Calculations on KSnFI2 (P21/m, monoclinic) with HSE06+D3 yield a theoretical smallest direct gap of 3.353 eV. Calculations on NiAs-type magnesium selenide with MS2 yield a theoretical smallest direct gap of 3.224 eV. As measured, MgSe (zinc blende, F-43m) has a band gap of 4.05 eV (300 K). With HSEsol, we obtain for the (11-20) surface of CdTiTeO6 (P312) (5.2 Å film) a theoretical smallest direct gap of 3.630 eV. Calculations on Sr2RuH6 (Fm-3m, cubic) with r2SCAN yield a theoretical smallest direct gap of 2.626 eV. With HSE06, we obtain for ordered Na0.5Li0.5O (P63/mmc, hexagonal) a theoretical smallest direct gap of 3.762 eV and a directionally averaged hole effective mass (harmonic mean) of 1.637 m0. Calculations on cadmium hexafluorozirconate (CdZrF6) (Fm-3m, cubic) with GW (G₀W₀@r²SCAN) yield a theoretical smallest direct gap of 9.986 eV. With HSE06, we obtain for ordered GaAs0.8Sb0.2 (I-4m2, tetragonal) a theoretical smallest direct gap of 0.920 eV. Calculations on a Zr2N2O(101) slab (I4/mmm, tetragonal) (7.5 Å film) with r2SCAN yield a theoretical smallest direct gap of 3.018 eV. With HISS, we obtain for Cd4HgS4Te (Cm, monoclinic) a theoretical smallest direct gap of 1.320 eV. With r²SCAN+D3(BJ), we obtain for the (010) surface of Ga5PAs3Sb (Imm2) (8.1 Å film) a theoretical smallest direct gap of 1.000 eV. Calculations on the (001) surface of pyrite-type FeTe2 (Pa-3) (15.4 Å film) with LDA (remark: doubtful: the gap is so narrow that the bands may be crossed or inverted) yield a theoretical smallest direct gap of 0.073 eV. With HISS, we obtain for a (010) film of RbAg2Cl3 (about 8 Å thick (on the ordered crystal's own axes)) a theoretical smallest direct gap of 4.338 eV. With N12-SX, we obtain for a FrPbCO3F(11-20) slab (P-6m2, hexagonal) (10.8 Å film) (remark: doubtful: the cells may differ in a second way, such as a distortion that only some of them made, so their differences needn't come from the stated change) a theoretical smallest direct gap of 4.883 eV. Calculations on a sheet of MgCdI4 (P2/m) (2 layers) with HSE06+D3 yield a theoretical smallest direct gap of 3.351 eV. Calculations on a NaIrS2(10-10) slab (P-3m1, trigonal) (12.6 Å film) with HSE06 yield a theoretical smallest direct gap of 1.307 eV. With EV93, we obtain for the (100) surface of PtSiS (Pca21) (5.8 Å film) (remark: doubtful) a theoretical smallest direct gap of 1.955 eV.